1. bilayer of α-In2Se3-type In2S3 (fourfold side up) on α-In2Se3-type In2S3 (fourfold side down) midway between AbBcA BaCcB and AbBcA CbAaC stacking, registry given bottom first, anions in caps, applied Ez = D/ε0 with z pointing up, frozen ions: LDA (remark: not checked against measurements) energy relative to AbBcA BaCcB stacking at -2 V/nm 22.39 meV per unit cell, energy relative to AbBcA BaCcB stacking at -1 V/nm 22.56 meV per unit cell, energy relative to AbBcA BaCcB stacking at -0.4 V/nm 22.65 meV per unit cell, energy relative to AbBcA BaCcB stacking at 0 V/nm 22.70 meV per unit cell, energy relative to AbBcA BaCcB stacking at 0.4 V/nm 22.75 meV per unit cell, energy relative to AbBcA BaCcB stacking at 1 V/nm 22.81 meV per unit cell